Task: estimate the the Boltzmann equation for a metal (r2SCAN, scaled by Ziman's formula, with PBEsol's spin-orbit correction) result for ordered Hf0.5Zr0.5As (#166) (spin-orbit: if heavy).
Answer: phonon-limited resistivity at 77 K by Ziman's formula in r2SCAN, with any correction for spin-orbit coupling 9.52 μΩ cm